With GGA-PBEsol, we obtain for the Ni_Co defect in TaCo₂ (Fd3̄m) (1/16 substitution) an electronic density of states near the Fermi level (within about 0.4 eV) of 1.373 states/eV per atom, a near-EF spin polarization of -7.99 % and a maximum local spin moment of 0.255 μ_B.
With GGA-PBE, we obtain for an isolated sheet of Mo₃Se₂S₄ a formation energy from the elements of -0.82 eV/atom.
Calculations on the (0001) face of C40 VSi₂ (t_film = 10.6 Å) with GGA-PBEsol yield a calculated band gap Eg of 0.00 eV. In experiments on bulk VSi2 (P6222), the band gap is 0 eV (a metal, no gap).
With GGA-PBE, we obtain for the (100) surface of Ni2InSb (Pmn21) (5.8 Å film) an electronic density of states near the Fermi level (within about 0.2 eV) of 0.727 states/eV per atom.
With GGA-PBE, we obtain for BiInO₃ (R32) a formation energy from the elements of -1.33 eV/atom.
With GGA-PBEsol, we obtain for the (110) face of alpha-LaC₂ (t_film = 5.5 Å) an electronic density of states near the Fermi level (within about 0.2 eV) of 0.297 states/eV per atom.
Calculations on the Sᵢ⁰ defect in SrS₂ (I4/mcm) (24 atoms per supercell) with r²SCAN yield a largest host-atom relaxation distance of 0.832 Å.
Calculations on LuFe2B2C (Fmmm) with DFT-LDA yield a cell length a of 4.741 Å, a lattice parameter b of 4.743 Å, a lattice parameter c of 10.87 Å, a crystal density of 8.707 g/cm^3, an average nearest-neighbor distance ⟨dNN⟩ of 1.830 Å and an average distance from Fe to its 4 nearest neighbors of 2.083 Å.